[HSE06 on r2SCAN+rVV10 geometries] planar-constrained hexagonal h-AlN with 16.7% of the cations replaced by Mg and 16.7% by Hf, clamped to the wurtzite phase's (0001) plane at +1% biaxial strain, one quasi-random Al32Mg8Hf8N48 cell (remark: not checked against measurements): highest filled level relative to the wurtzite film's (aligned at the anions) = 0.78 eV, lowest empty level relative to the wurtzite film's (aligned at the anions) = -0.67 eV
[HSE06 on r2SCAN+rVV10 geometries] planar-constrained hexagonal h-GaN with 8.33% of the cations replaced by Ca and 8.33% by Zr, clamped to the wurtzite phase's (0001) plane at -2% biaxial strain, one quasi-random Ga40Ca4Zr4N48 cell (remark: not checked against measurements): highest filled level relative to the wurtzite film's (aligned at the anions) = 0.05 eV, lowest empty level relative to the wurtzite film's (aligned at the anions) = -0.26 eV
[HSE06 on r2SCAN+rVV10 geometries] layered hexagonal (held flat) GaN with Mg on 16.7% of the cation sites and Ti on 16.7% of the cation sites, clamped to the wurtzite phase's (0001) plane at 0% biaxial strain, one quasi-random Ga32Mg8Ti8N48 cell (remark: not checked against measurements): highest filled level relative to the wurtzite film's (aligned at the anions) = 0.43 eV, lowest empty level relative to the wurtzite film's (aligned at the anions) = -0.13 eV